{"formula": "gallium zinc oxide (amorphous, 1 Ga per 1 Zn)", "case": "Ga atom (bonded to 5 O; to 4 O without the defect; 3.74 Å from the defect) at an O vacancy (charge +2; the missing O was bonded to 2 Ga and 1 Zn; nearest metals Zn at 2.0 Å, Ga at 2.2 Å, Ga at 2.9 Å, Zn at 3.3 Å and Ga at 3.5 Å)", "xc": "LAK on r2SCAN geometries", "remark": "such values missed their lab check; a learned potential made the glass", "⁷¹Ga C_Q [MHz]": -18.0}